{"formula": "a-Al₂O₃ (7.2 F/nm²)", "case": "surface Al atom (bonded to 2 F and 2 O, and to N of the adsorbate; 0.8 Å below the adsorbate-free surface's top heavy atom) beside intact adsorbed SiMe2(NMe2)2, 0.90 nm⁻² coverage", "xc": "HSE06 ΔSCF on r2SCAN+rVV10 geometries", "remark": "its lab check passed, but had no case like this; one small patch, and a learned potential made the glass; the surface is metastable, as it has a lower form", "EB(Al 2p3/2) − EB(substrate Al 2p3/2) [eV]": 0.06}
{"formula": "bare AlN(10-10)", "case": "surface Al atom (bonded to 3 N, and to N of the adsorbate; level with the adsorbate-free surface's top heavy atom) beside intact adsorbed Hf(NEtMe)4, coverage 0.59 per nm²", "xc": "HSE06 ΔSCF on r2SCAN+rVV10 geometries", "remark": "its lab check passed, but had no case like this; partly dissociated, with a bond stretched by over 18%; at best metastable, as a reacted form is lower", "EB(Al 2p3/2) − EB(substrate Al 2p3/2) [eV]": 0.53}